Computed values

HSE06 on r²SCAN geometries predicts that 4H-SiC (space group P6₃mc) in which Mg replaces 2.78% of the Si atoms (1.3×10²¹ cm⁻³) (periodic supercell, dopant charge state q = 0, k site next to 4 C, undoped r2SCAN cell parameters, site point group 3m, SOC not included) (remark: not checked against measurements; another form is close in energy, and other methods may prefer it; the valence band edge is ill-defined) has a doping-induced energy shift of the lowest VBM sublevel, minority spin of -0.124 eV, a spectral weight of the lowest-energy component of the split valence band maximum in the minority-spin channel of 78 %, a dopant-induced shift ΔE of the second-lowest sublevel of the minority-spin valence-band edge of 1.207 eV and a minority-spin spectral weight of the second-lowest VBM sublevel of 19 %.
DFT-r2SCAN predicts that indium-doped 4H-SiC (P6_3mc) with [In_Si] = 7.6×10²⁰ cm⁻³ (1.56% of that sublattice) (neutral dopants periodically arranged on hexagonal sites (4 C neighbors, symmetry 3m), undoped lattice constants from r2SCAN, SOC omitted) (remark: not checked against measurements; another form is close in energy, and other methods may prefer it; its carriers are neither clearly free nor bound; the valence band edge is ill-defined) has a doping-induced energy shift of the lowest VBM sublevel, minority spin of -0.195 eV, a spectral weight of the lowest-energy component of the split valence band maximum in the minority-spin channel of 40 %, a dopant-induced shift ΔE of the second-lowest sublevel of the minority-spin valence-band edge of 0.178 eV and a minority-spin spectral weight of the second-lowest VBM sublevel of 57 %.
TASK on r²SCAN geometries predicts that antimony-doped CdTe (F-43m) with a dopant concentration of 9.0×10²⁰ atoms/cm³ (6.25% of the tellurium replaced) (regular array of uncharged dopant atoms, r2SCAN+rVV10-optimized cell of the undoped host, spin-orbit effects omitted) (remark: not checked against measurements) has a doping-induced shift of the lowest VBM-derived level of -0.428 eV, a spectral weight in the lowest-energy level arising from valence band edge splitting of 17 %, a valence band edge shift due to doping (second split component from the bottom) of 0.249 eV and a second-lowest-sublevel spectral weight of the split valence band edge Ev of 82 %.
DFT-r2SCAN predicts that InAlP2 (P-4m2) with C on 12.5% of the In sites (1.4×10²¹ cm⁻³) (ordered alloy, periodic array of neutral dopants, at the undoped r2SCAN lattice, site symmetry m, no spin-orbit coupling) (remark: not checked against measurements; another form is close in energy, and other methods may prefer it) has a doping-induced energy shift of the lowest VBM sublevel, minority spin of -0.174 eV, a spectral weight of the lowest-energy component of the split valence band maximum in the minority-spin channel of 13 %, a dopant-induced shift ΔE of the second-lowest sublevel of the minority-spin valence-band edge of -0.019 eV, a minority-spin spectral weight of the second-lowest VBM sublevel of 40 %, a doping shift of the third-lowest component of the split valence band edge, minority spin of 0.316 eV and a spectral weight of the third-lowest level into which the valence band edge splits, minority spin of 23 %.
DFT-r2SCAN gives diamond:Al (Fd-3m host, 1.56% Al occupancy of the C sites, 2.8×10²¹ dopants per cm³) (without spin-orbit coupling, periodic arrangement of neutral dopant atoms, undoped bulk r2SCAN cell dimensions) (remark: not checked against measurements; its carriers are neither clearly free nor bound; the valence band edge is ill-defined) a doping-induced energy shift of the lowest VBM sublevel, minority spin of -1.018 eV, a spectral weight of the lowest-energy component of the split valence band maximum in the minority-spin channel of 31 %, a dopant-induced shift ΔE of the second-lowest sublevel of the minority-spin valence-band edge of 0.604 eV and a minority-spin spectral weight of the second-lowest VBM sublevel of 66 %.
TASK on r²SCAN geometries gives ZnTe (F-43m) with Sb on 3.12% of the Te sites (5.6×10²⁰ cm⁻³) (periodic array of neutral dopants, at the undoped r2SCAN+rVV10 lattice, no spin-orbit coupling) (remark: not checked against measurements) a doping-induced shift of the lowest VBM-derived level of -0.491 eV, a spectral weight in the lowest-energy level arising from valence band edge splitting of 13 %, a valence band edge shift due to doping (second split component from the bottom) of 0.161 eV and a second-lowest-sublevel spectral weight of the split valence band edge Ev of 86 %.
TASK on r²SCAN geometries gives carbon-doped InP (F-43m) with a dopant concentration of 3.1×10²⁰ atoms/cm³ (1.56% of the indium replaced) (neutral dopant superlattice, lattice fixed at the undoped r2SCAN+rVV10 value, 3m site, without SOC) (remark: not checked against measurements; another form is close in energy, and other methods may prefer it) a doping-induced shift of the lowest level of the split valence band edge (majority spin) of -0.018 eV, a spectral weight carried by the lowest level split from the top of the valence band, for majority spin of 81 %, a ΔE on doping, 2nd-lowest split VBM level (majority spin) of 0.407 eV and a majority-spin spectral weight of the second-lowest level of the split valence band edge of 11 %.
HSE06 on r²SCAN geometries gives Se-doped In2O3 (Ia-3, 9.5×10²⁰ cm⁻³, 3.12% of In sites substituted) (periodic supercell, dopant charge state q = 0, site next to 6 O, undoped r2SCAN cell parameters, site point group 1, SOC not included) (remark: not checked against measurements; another form is close in energy, and other methods may prefer it) a doping-induced shift of the lowest VBM-derived level of -0.301 eV, a spectral weight in the lowest-energy level arising from valence band edge splitting of 12 %, a valence band edge shift due to doping (second split component from the bottom) of -0.129 eV, a second-lowest-sublevel spectral weight of the split valence band edge Ev of 20 %, an energy shift with doping of the third-lowest level split from the valence band edge of 0.057 eV and a spectral weight of the third-lowest component of the split valence band edge of 52 %.
LAK on r²SCAN geometries predicts that P-doped ZnO (P63mc, 1.39% of Zn sites substituted, 5.9×10²⁰ cm⁻³) (neutral dopants in a periodic supercell, lattice constants fixed at the undoped r2SCAN values, 3m site symmetry, without SOC) (remark: not checked against measurements) has a doping-induced shift of the lowest VBM-derived level of -0.314 eV, a spectral weight in the lowest-energy level arising from valence band edge splitting of 20 %, a valence band edge shift due to doping (second split component from the bottom) of 0.110 eV and a second-lowest-sublevel spectral weight of the split valence band edge Ev of 67 %.
LAK on r²SCAN geometries predicts that cadmium-doped AlAs (F-43m) with a dopant concentration of 3.4×10²⁰ atoms/cm³ (1.56% of the aluminum replaced) (without spin-orbit coupling, periodic arrangement of neutral dopant atoms, undoped bulk r2SCAN cell dimensions) (remark: not checked against measurements; its carriers are neither clearly free nor bound; the valence band edge is ill-defined) has a doping-induced shift of the lowest VBM-derived level of -0.188 eV, a spectral weight in the lowest-energy level arising from valence band edge splitting of 31 %, a valence band edge shift due to doping (second split component from the bottom) of 0.133 eV and a second-lowest-sublevel spectral weight of the split valence band edge Ev of 68 %.